Simulation summary

When the gas-phase dissociative electron attachment e⁻ + ScH(NHMe)2 → Sc(NHMe)2 + H⁻ is calculated with ωB97M-V//ωB97X-D3(BJ) (remark: not checked against measurements), the 0 K thermochemical threshold energy is 2.48 eV.